Simulation summary

Zn6S5Se (C2/m) was studied in PET-MAD-S 1.6 (machine-learned potential), where its ΔE$_f$ equals -0.7 eV per atom.

Within PBEsol, MnP-type PdGe (No. 62) is found to have a ΔE$_f$ of -0.5 eV per atom.

Within PBEsol, monoclinic RhInO$_4$ (No. 14) is found to have a ΔE$_f$ of -1.0 eV per atom.

rhombohedral SnGe$_2$Si$_2$ (No. 160) was studied in HSE06, where its ΔE$_f$ equals 0.1 eV per atom.

Within LDA, tetragonal La$_2$Zn$_2$AsSbO$_2$ (No. 99) is found to have a ΔE$_f$ of -1.9 eV per atom.

Within HSE06, monoclinic Rb$_2$YScSe$_4$ (No. 10) is found to have a ΔE$_f$ of -1.9 eV per atom.

cubic LiAgTe (No. 216) was studied in PBEsol, where its ΔE$_f$ equals -0.5 eV per atom.

HfZr2N (Immm) was studied in r²SCAN, where its ΔE$_f$ equals -1.0 eV per atom.

rhombohedral Al$_4$GaPAs$_4$ (No. 160) was studied in PET-MAD-S 1.6 (machine-learned potential), where its ΔE$_f$ equals -0.6 eV per atom.

cubic Sr$_6$SnGeO$_2$ (No. 225) was studied in HSE06, where its ΔE$_f$ equals -1.5 eV per atom.

Within MS-B86bl, tetragonal PbSiAs$_2$ (No. 122) is found to have a ΔE$_f$ of 0.1 eV per atom.

Within r2SCAN+SOC, rhombohedral ScTaP$_2$ (No. 166) is found to have a ΔE$_f$ of -1.2 eV per atom.

monoclinic In$_2$AlGaP$_2$Sb$_2$ (No. 6) was studied in PET-OMat-S (machine-learned potential), where its ΔE$_f$ equals -0.2 eV per atom.

Within PET-OMat-S (machine-learned potential), tetragonal Li$_2$ClI (No. 122) is found to have a ΔE$_f$ of -1.6 eV per atom.

Cs2AgGaF6 (Fm-3m) was studied in r2SCAN+D3(BJ)-ATM, where its ΔE$_f$ equals -2.7 eV per atom.

chalcopyrite AgGaSe$_2$ was studied in N12, where its ΔE$_f$ equals -0.4 eV per atom. In experiments on AgGaSe2 (I-42d), the formation enthalpy is -239.4 kJ/mol (298 K, EMF).

Within HSE06, rhombohedral Au$_2$AgSi (No. 166) is found to have a ΔE$_f$ of 0.1 eV per atom.

triclinic Ta$_2$HfNbC$_2$ (No. 2) was studied in vdW-DF2, where its ΔE$_f$ equals -0.6 eV per atom.

Within PBEsol+SOC, cubic PtAlGe (No. 216) is found to have a ΔE$_f$ of -0.7 eV per atom.

tetragonal In$_5$Ga$_2$Sb$_7$ (No. 119) was studied in r2SCAN+SOC (remark: doubtful: it includes the strain energy of another functional's geometry), where its ΔE$_f$ equals -0.2 eV per atom.

rhombohedral In$_2$AsSb (No. 166) was studied in PET-OMAD-S (machine-learned potential), where its ΔE$_f$ equals 0.0 eV per atom.

monoclinic LaAlSeS (No. 6) was studied in MACE-MPA-0 (machine-learned potential), where its ΔE$_f$ equals -1.4 eV per atom.

orthorhombic BaGeF$_4$ (No. 38) was studied in RPA@r2SCAN (remark: doubtful: it includes the strain energy of another functional's geometry), where its ΔE$_f$ equals -3.0 eV per atom.

rhombohedral NiGaSb (No. 166) was studied in SCAN (remark: doubtful: it includes the strain energy of another functional's geometry), where its ΔE$_f$ equals -0.2 eV per atom.

tetragonal SrPt$_2$SiAl (No. 119) was studied in r²SCAN, where its ΔE$_f$ equals -1.0 eV per atom.

rhombohedral Hg$_2$Cu$_3$S$_3$Te$_2$ (No. 160) was studied in vdW-DF3-opt1, where its ΔE$_f$ equals -0.1 eV per atom.

Within r²SCAN, tetragonal TaTiGe (No. 139) is found to have a ΔE$_f$ of -0.5 eV per atom.

Within TM, B4N2PAs (Pmm2) is found to have a ΔE$_f$ of -0.1 eV per atom.

rhombohedral LiYSSe (No. 160) was studied in LDA, where its ΔE$_f$ equals -1.9 eV per atom.

monoclinic Cd$_4$SeO$_3$ (No. 8) was studied in r²SCAN, where its ΔE$_f$ equals -1.0 eV per atom.

Within N12, Pb2Sn2S3Se (Cm) is found to have a ΔE$_f$ of -0.4 eV per atom.

tetragonal ZrTa$_2$CN$_2$ (No. 107) was studied in PBEsol, where its ΔE$_f$ equals -1.2 eV per atom.